First-principles data

With ωB97M-V//r2SCAN+rVV10 with a CCSD(T) cluster correction, we obtain for the reaction C2H4(g) → C2H4* (addition to dangling bonds; one C atom bonds to the bare site) at a bare C atom on otherwise hydrogen-terminated diamond(110) (H on an adjacent C, 1.07 nm² surface cell) (remark: r2SCAN+rVV10 missed its lab check on barriers) an activation barrier (from the adsorbed state) of 0.65 eV, a transition-state energy (relative to the separated reactants) of 0.40 eV, a reverse barrier of 0.52 eV and an overall barrier (largest rise from any state to a later one) of 0.65 eV.